Calculated properties

| Compound | Symmetry | Case | Method | Remark | Result |
|---|---|---|---|---|---|
| bixbyite diindium trioxide | - | Zr<sub>In</sub>–V<sub>In</sub> complex, charge -1, spin 1/2, on the In site with 6 O at a mean 2.18 Å and the In site with 6 O at a mean 2.19 Å, about C1 symmetry, nucleus: O with 4 In at 2.14 to 2.27 Å, 2.67 Å from the atom with the most spin | r²SCAN on HSE06 geometries | this charge is never the stable one | C<sub>Q</sub>(¹⁷O) 1.72 MHz; spin density integrated over the atom's Voronoi cell 0.052 electrons |
| nitrided SiO<sub>2</sub> film on a 4H-SiC(11-20) substrate | - | O atom (bonded to 1 H at 0.97 Å and 2 Si at 1.74 to 1.75 Å; bonded to the added H; 3.3 Å into the amorphous SiO2 from the interface) at interstitial H (charge +1; 3.1 Å into the amorphous SiO2 from the interface) in a stack | hybrid DFT (HSE06) | one small model of the interface | oxygen partial atomic charge (IAO scheme, ground state) -0.75 e |
| Al(C<sub>2</sub>H<sub>5</sub>)(acac)/Al-terminated Ni<sub>2</sub>Al<sub>3</sub>(10-11) | - | acac: acetylacetonate | rev-vdW-DF2 | this method missed its lab check | formation energy taking Al(s), CH<sub>4</sub>(g), H<sub>2</sub>O(g) and H<sub>2</sub>(g) as the reference states 2.55 eV |
| additional H atom in a-Ta<sub>50</sub>C<sub>25</sub>N<sub>25</sub> | - | averaged over amorphous models, bottleneck saddle of the minimum-barrier percolation path | DFT (r2SCAN) | a learned potential made the glass | d<sub>min</sub>(H–host) 1.77 Å; nearest-neighbour count of H 4.3 |
| bare RuAl(110) | - | ordered monolayer of the carboxylic acid C12H24O3 (R-COOH → RCOO* + ½ H2, R = 11-hydroxyundecyl) | optB88-vdW on rev-vdW-DF2 geometries | this kind of calculation missed its lab check; r2SCAN+rVV10's magnetism here may be an artefact | packing density with the lowest energy per molecule among 3.19, 3.99 and 5.32 5.32 molecules/nm² |
| BN | F-43m | Mn on B's site, charge +1, spin 1/2, about D2d symmetry, nucleus: B with 4 N at 1.56 Å, 5.12 Å from the atom with the most spin, mean of 4 alike | r²SCAN on HSE06 geometries | in a test radical the isotropic part was over 25% off the all-electron value | isotropic component of the boron-11 hyperfine interaction 0.61 MHz; dipolar hyperfine coupling T of ¹¹B (A∥ = a<sub>iso</sub> + 2T) 0.19 MHz |
| hexagonal lanthanum sesquioxide | - | Cr<sub>La</sub> center, total magnetic moment 2 μB for q = +1 and 3 μB for q = 0 | DFT (r2SCAN) | the host also self-traps holes; such energies were too low in their lab check | photon energy of vertical emission on hole capture at charge 0, if radiative 1.04 eV; vertical valence-band-to-defect transition energy, initial charge +1 3.83 eV |
| pristine Ge(100) in the p(2×2) buckled-dimer reconstruction after an uptake of 9.4 F atoms nm⁻² | - | recoil ejection of F from the surface, outermost F coordinated to 1 Ge of the surface, one run after a 5.41 eV kick straight out along the normal, lateral cell area 1.28 nm², 0 K | r²SCAN molecular dynamics | - | displacement of F along the outward surface normal after 7.73 fs 0.53 Å; displacement of F along the outward surface normal after 17.74 fs 1.06 Å; displacement of F along the outward surface normal after 31.65 fs 1.58 Å; displacement of F along the outward surface normal after 46.77 fs 2.02 Å; displacement of F along the outward surface normal after 69.65 fs 2.56 Å |
| Ru(0001) with one hcp-bound O atom per four top-layer Ru atoms (2×2 periodicity) | - | C atom (bonded to 2 H, C and Si) of intact adsorbed (3-aminopropyl)triethoxysilane, surface coverage 0.57 nm⁻² | r²SCAN ΔSCF on r²SCAN+rVV10 geometries | its lab check passed, but had no case like this | C 1s core-level binding energy (CLBE, Fermi-level reference, aligned to one measured peak) 284.80 eV |
| clean AlN(10-10) | - | surface Al atom (bonded to 3 N, and to Cl of the adsorbate; 0.1 Å above the adsorbate-free surface's top heavy atom; one of 5 alike) beside reacted TaCl5 (split into Cl4Ta (on Al and N) and Cl (on Al)), surface coverage 1.08 nm⁻² | HSE06 ΔSCF on r²SCAN+rVV10 geometries | its lab check passed, but had no case like this; its calibration, in a metal, may not carry over; other products may be lower | Al 2p3/2 binding energy (referenced to the vacuum level of the adsorbate-free surface, calibrated to one measured line) 78.53 eV |
| 4H-carborundum | #186 | Mg<sub>Si</sub>–Mg<sub>Si</sub> complex, both on k sites of Si, spin moment 2 μB in charge state -2 and 1 μB in charge state -3 | DD-r²SCAN | the spin is unsure; the pair isn't bound at some charges; such values missed their lab check | relaxation energy in charge state -2, from the equilibrium geometry of charge state -3 0.27 eV; Huang–Rhys factor in charge state -2, starting from the geometry of charge state -3 3.7; effective phonon frequency ħΩ for charge state -2 in the -2/-3 configuration coordinate diagram 60 meV; relaxation energy in charge state -3, from the equilibrium geometry of charge state -2 0.40 eV; Huang–Rhys factor in charge state -3, starting from the geometry of charge state -2 5.3; effective phonon frequency ħΩ for charge state -3 in the -2/-3 configuration coordinate diagram 69 meV |
| extra Cd atom in porous OSG (SiCOH) with CH3:Si = 2:3 | - | E<sub>F</sub> = E<sub>g</sub>/2 above the VBM | PBEsol on r²SCAN geometries | not checked against measurements; the glass is a bond-switching model; no lower charge was tried | ground-state charge state 0.00 e |